PBEsol predicts that yttrium incorporated on the lanthanum sublattice in LaAu (Cmcm) (under -0.5% of biaxial strain in the (001) plane, 8.33% Y) has a D(E) averaged from about 0.4 eV below to about 0.4 eV above E_F of 0.821 states/eV per atom.
PBE gives Sn₂Si₆C₇Ge (P3m1) a D(E) averaged from about 0.4 eV below to about 0.4 eV above E_F of 0.104 states/eV per atom.
LDA predicts that iron incorporated on the nickel sublattice (next to 8 Zn) in Ni₅Zn₂Al₃ (P4/mmm) (10% Fe) has a D(E) averaged from about 0.4 eV below to about 0.4 eV above E_F of 0.551 states/eV per atom, a near-E_F spin polarization of -14.46 %, a total spin magnetic moment of the cell of 1.767 μB and a maximum spin magnetic moment on a single atom of 2.124 μB.
optB88-vdW predicts that a neutral vacancy on the iodine sublattice in FeI₂ (P3̄m1) (24-atom cell) has a D(E) averaged from about 0.4 eV below to about 0.4 eV above E_F of 0.780 states/eV per atom, a near-E_F spin polarization of -30.92 %, a total spin magnetic moment of the cell of 0.795 μB and a maximum spin magnetic moment on a single atom of 3.381 μB.